Calculated properties

Crystal, Space group, Theory, Remark, top zone-centre optical mode [1/cm]
ordered AlP0.5As0.5, P-4m2, GFN1-xTB (tight binding), without LO-TO splitting, 407